DFT results

A Ga atom (bonded to 4 O; 3.70 Å from the defect) at interstitial H (charge -1; as a hydroxyl; nearest metals Zn at 2.5 Å, Zn at 2.5 Å, Zn at 3.2 Å, Ga at 3.6 Å and In at 3.6 Å) in amorphous InGaZnO4 of low density (4.75 g/cm³) was studied in r²SCAN (remark: such values missed their lab check; a learned potential made the glass; metals trap two of the electrons, and in HSE06 such forms are almost never as stable as charge +1), where its quadrupole coupling C_Q of ⁷¹Ga equals -23.6 MHz and its field-gradient asymmetry η equals 0.20.